Calculated properties

| compound | system | theory | remark | A_iso(⁴⁷Ti) [MHz] | anisotropic HFCC b(⁴⁷Ti) in A∥ = A_iso + 2b [MHz] |
|---|---|---|---|---|---|
| rutile (titanium dioxide) | Cu_Ti center, charge +2, spin 5/2, about C1 symmetry, nucleus: Ti with 6 O at 1.82 to 2.13 Å, 3.19 Å from the atom with the most spin | DD-PBE0 on HSE06 geometries | hardly checked against measurements for such a metal; a lower, rearranged state exists | 1.38 | -0.05 |